Calculated properties

Q: What does DFT-r2SCAN give for Sn₃Cu₃S₈ (space group R3̄m, no. 166)?
A: The closest Cu–S contact distance is 2.28 angstrom and the closest Sn–S contact distance is 2.56 angstrom.

Task: estimate the DFT-r2SCAN result for Cr₃MoV₄ (space group Pmmm, no. 47).
Answer: closest V–Cr contact distance 2.53 angstrom and closest V–Mo contact distance 2.57 angstrom

Q: What does DFT-r2SCAN give for Mn₃Nb₅ (space group P4/mmm, no. 123)?
A: The closest Nb–Mn contact distance is 2.65 angstrom.

Q: What does r2SCAN+U give for InVP₂O₈ (space group C2/m, no. 12)?
A: The closest P–O contact distance is 1.52 angstrom, the closest V–O contact distance is 1.92 angstrom and the closest In–O contact distance is 2.09 angstrom.

Task: estimate the DFT-r2SCAN result for Co₃La₄C₅ (space group C2/m, no. 12).
Answer: nearest-neighbour C–C distance 1.34 angstrom, closest Co–C contact distance 1.80 angstrom and closest La–C contact distance 2.57 angstrom

Task: estimate the DFT-r2SCAN result for Pd₂SrAs (space group Pnma, no. 62).
Answer: closest Pd–As contact distance 2.55 angstrom and closest Sr–Pd contact distance 3.05 angstrom

Task: estimate the DFT-r2SCAN result for GaSr₂Si (space group P2₁/m, no. 11).
Answer: closest Ga–Si contact distance 2.57 angstrom and closest Sr–Si contact distance 3.29 angstrom

Task: estimate the DFT-r2SCAN result for CuRu₆Ta₅ (space group Immm, no. 71).
Answer: closest Ta–Ru contact distance 2.63 angstrom and closest Ru–Cu contact distance 2.71 angstrom

Q: What does r2SCAN+U give for FeBaF₆ (space group I4/mmm, no. 139)?
A: The closest Fe–F contact distance is 1.77 angstrom and the closest Ba–F contact distance is 2.55 angstrom.

Q: What does DFT-r2SCAN give for Sn₃Ga₂Ba (space group P6/mmm, no. 191)?
A: The closest Ga–Sn contact distance is 2.99 angstrom and the closest Ba–Ga contact distance is 3.74 angstrom.

Task: estimate the r2SCAN+rVV10 result for GdTl₂P₂S₇ (space group C2/m, no. 12).
Answer: closest P–S contact distance 2.00 angstrom, closest Gd–S contact distance 2.79 angstrom and closest Tl–S contact distance 3.10 angstrom

Q: What does DFT-r2SCAN give for Al₂AuRhLa (space group P4/nmm, no. 129)?
A: The closest Rh–Al contact distance is 2.47 angstrom, the closest Au–Al contact distance is 2.60 angstrom and the closest La–Rh contact distance is 3.29 angstrom.

Q: What does r2SCAN+rVV10 give for NpTl₂KBr₈ (space group C2/m, no. 12)?
A: The closest Np–Br contact distance is 2.74 angstrom, the closest Tl–Br contact distance is 2.78 angstrom and the closest K–Br contact distance is 3.17 angstrom.

Q: What does DFT-r2SCAN give for LaBS₃ (space group P2₁/m, no. 11)?
A: The closest B–S contact distance is 1.80 angstrom and the closest La–S contact distance is 2.95 angstrom.

Task: estimate the r2SCAN+rVV10 result for Cs2Pd3S4 (space group P63/mmc).
Answer: closest Pd–S contact distance 2.35 angstrom and closest Cs–S contact distance 3.54 angstrom

Task: estimate the r2SCAN+rVV10 result for Rb2IF (space group P4/nmm).
Answer: closest Rb–F contact distance 2.60 angstrom and closest Rb–I contact distance 3.69 angstrom

Task: estimate the r2SCAN+U result for IrCuLa₂O₆ (space group C2/m, no. 12).
Answer: closest Cu–O contact distance 1.98 angstrom, closest Ir–O contact distance 1.98 angstrom and closest La–O contact distance 2.33 angstrom

Task: estimate the DFT-r2SCAN result for MnAg₂GeS₄ (space group I4̄2m, no. 121).
Answer: closest Ge–S contact distance 2.24 angstrom, closest Mn–S contact distance 2.43 angstrom and closest Ag–S contact distance 2.54 angstrom

Q: What does DFT-r2SCAN give for NiPd2Bi4 (space group C2/m)?
A: The closest Ni–Bi contact distance is 2.71 angstrom and the closest Pd–Bi contact distance is 2.77 angstrom.

Q: What does DFT-r2SCAN give for PdNb₂Hf₂ (space group I4/mmm, no. 139)?
A: The nearest-neighbour Nb–Nb distance is 2.81 angstrom and the closest Hf–Pd contact distance is 2.89 angstrom.

Q: What does DFT-r2SCAN give for Al₁₃Zn₁₆ (space group I4̄3m, no. 217)?
A: The closest Zn–Al contact distance is 2.63 angstrom.

Q: What does DFT-r2SCAN give for Y3Ir2Si3 (space group Cmcm)?
A: The closest Ir–Si contact distance is 2.42 angstrom and the closest Y–Si contact distance is 2.90 angstrom.

Q: What does DFT-r2SCAN give for PtHgSr₃O₆ (space group R3̄c, no. 167)?
A: The closest Pt–O contact distance is 2.04 angstrom, the closest Hg–O contact distance is 2.42 angstrom and the closest Sr–O contact distance is 2.58 angstrom.

Q: What does DFT-r2SCAN give for Sn₄Cu₉Ca (space group I4/mcm, no. 140)?
A: The nearest-neighbour Cu–Cu distance is 2.51 angstrom, the closest Cu–Sn contact distance is 2.57 angstrom and the closest Ca–Sn contact distance is 3.48 angstrom.